Simulation summary

[PET-MAD-S 1.6+D3(BJ) (machine-learned potential)] monoclinic CaSrBa2Te4 (space group P2/m): lowest Γ-point phonon frequency excluding acoustic modes (imaginary reported as negative) = 44.02 cm^-1, isotropic average of the lattice thermal conductivity tensor at room temperature = 4.432 W m-1 K-1, mean κ_lat of the monoisotopic crystal at room temperature = 4.502 W m-1 K-1
[HSE] cubic Au3Ge (space group Pm-3m): lowest Γ-point phonon frequency excluding acoustic modes (imaginary reported as negative) = 45.27 cm^-1
[rVV10] TaWSe3Te (space group P3m1), +4.5% shear strain between [0001] and [1-100]: lowest Γ-point phonon frequency excluding acoustic modes (imaginary reported as negative) = 14.47 cm^-1
[EAM (force field)] tetragonal FeTi4 (space group I4/m), +1.6% equibiaxial strain in (001), other strain components zero: lowest Γ-point phonon frequency excluding acoustic modes (imaginary reported as negative) = 130.8 cm^-1
[rVV10] trigonal MoNb3S5Se3 (space group P3m1): lowest Γ-point phonon frequency excluding acoustic modes (imaginary reported as negative) = 12.50 cm^-1
[PET-OMat-S (machine-learned potential)] monoclinic Cd4STe3 (space group Cm): lowest Γ-point phonon frequency excluding acoustic modes (imaginary reported as negative) = 28.04 cm^-1
[vdW-DF2] AgSnSb (space group F-43m), +0.75% uniaxial strain along [001]: lowest Γ-point phonon frequency excluding acoustic modes (imaginary reported as negative) = -27.79 cm^-1
[SevenNet-l3i5 (machine-learned potential)] cubic SnCoLa3 (space group Pm-3m): lowest Γ-point phonon frequency excluding acoustic modes (imaginary reported as negative) = 37.69 cm^-1
[BEEF-vdW] trigonal Al2Ge (space group P-3m1): lowest Γ-point phonon frequency excluding acoustic modes (imaginary reported as negative) = 184.2 cm^-1
[r²SCAN] orthorhombic AlInB2As4 (space group Pmm2): lowest Γ-point phonon frequency excluding acoustic modes (imaginary reported as negative) = 66.71 cm^-1, isotropic average of the lattice thermal conductivity tensor at room temperature = 24.95 W m-1 K-1, mean κ_lat of the monoisotopic crystal at room temperature = 25.33 W m-1 K-1
[r²SCAN] tetragonal GaIn4As5 (space group I-4): lowest Γ-point phonon frequency excluding acoustic modes (imaginary reported as negative) = 64.89 cm^-1
[HSEsol] tetragonal In4AgAu (space group P4/mmm): lowest Γ-point phonon frequency excluding acoustic modes (imaginary reported as negative) = 55.77 cm^-1